DFT results

Ir_4 on Si(111):CH3, one CH3 per outermost Si atom, best structure from the search, no reaction with the substrate / rev-vdW-DF2 (remark: the same calculation in r2SCAN+rVV10 missed its lab check; may include a change of the surface itself; an atom lies within the surface; includes the cost of raising sunken adatoms to the surface; rests on an intact structure that is metastable against reacting with the surface) / energy per atom to break the cluster up completely into isolated adatoms on the surface 0.10 eV / dissociation energy for loss of one atom as an isolated adatom 1.76 eV
Al_2 on TiN(111):O, with O in all sites of the next N layer, best structure from the search, no reaction with the substrate / DFT (PBEsol) (remark: the same calculation in r2SCAN+rVV10 missed its lab check; an idealized termination) / energy per atom to break the cluster up completely into isolated adatoms on the surface -0.09 eV / dissociation energy for loss of one atom as an isolated adatom -0.18 eV / energy per atom relative to the bulk metal 0.16 eV / average binding energy per atom of the supported cluster, free-atom reference (positive = bound) 3.65 eV